Simulation summary

Crystal & Symmetry & Functional & Result \\
\hline
monoclinic PuCsCl4 & P21/c & r²SCAN+U & on-site magnetic moment m_Pu 4.69 Bohr magnetons \\
tetragonal SnMnGeO6 & P42nm & r²SCAN+SOC & magnetic anisotropy energy density -0.13 MJ/m³; MCA energy -0.072 meV per magnetic atom; spin magnetization 0.38 T \\
δ′-Ti2N & I41/amd & DFT-r2SCAN & ħω_p (intraband, unscreened) 3.09 eV; lowest bare plasma energy over all polarisations 2.72 eV; energy of the lowest plasmon mode 14.98 eV; −ε1/ε2 at 633 nm 0.01; solar energy absorption of an opaque layer 43 %; T_vis of a 10 nm film 23 % \\
FeCuZn & I4mm & DFT-r2SCAN & average Bader charge of Fe 0.20 e; average Bader charge of Cu -0.21 e; average Bader charge of Zn 0.01 e \\
tetragonal Ga2Nb2Ti & P4/mbm & DFT-r2SCAN & plasma frequency 3.71 eV; √⟨v_F²⟩ 3.46 ×10⁵ m/s; resistivity–mean free path product (ρλ) 13.0 ×10⁻¹⁶ Ω m²; minimum plasma frequency 3.00 eV; maximum plasma energy ħω_p 4.83 eV; figure of merit ρλ along the optimal transport axis 7.87 ×10⁻¹⁶ Ω m² \\
tetragonal Al4Co5Mn & P4/mmm & DFT-r2SCAN & plasma frequency 3.24 eV; √⟨v_F²⟩ 4.24 ×10⁵ m/s; resistivity–mean free path product (ρλ) 23.2 ×10⁻¹⁶ Ω m²; minimum plasma frequency 2.54 eV; maximum plasma energy ħω_p 3.54 eV; figure of merit ρλ along the optimal transport axis 19.5 ×10⁻¹⁶ Ω m² \\
hexagonal ZnZr4C3 & P63/mmc & DFT-r2SCAN & main component Vzz of the EFG tensor at Zn -11.6 ×10²¹ V/m²; η of the EFG at Zn 0.00; absolute value of the nuclear quadrupole coupling constant of zinc 34.1 MHz; highest pure quadrupole resonance frequency of zinc 10.2 MHz \\
orthorhombic RhFe5Ta6 & Immm & DFT-r2SCAN & average Bader charge of Ta 0.88 e; average Bader charge of Fe -0.75 e; average Bader charge of Rh -1.54 e \\
orthorhombic Zr2CuNaSe5 & Cmcm & DFT-r2SCAN & mh* along a 0.20 m₀; c-axis hole mass mh,c 0.68 m₀; b-axis hole mass mh,b 9.7 m₀ \\
triclinic Ca2B8O15H2 & P-1 & DFT-r2SCAN & B/G ratio 1.71; P-wave velocity VP 6.52 km s⁻¹; transverse sound velocity 3.74 km s⁻¹; vm 4.16 km s⁻¹; TD 579 K; glass limit of κ_lat 1.7 W/m-K \\
orthorhombic SnGa2InBa & Imm2 & DFT-r2SCAN & resistivity–mean free path product along the worst axis 104 ×10⁻¹⁶ Ω m² \\
tetragonal Pt3Mg2Y & P4/mmm & DFT-r2SCAN & R(450 nm) 57 %; R(550 nm) 63 %; R(633 nm) 67 %; R(650 nm) 68 % \\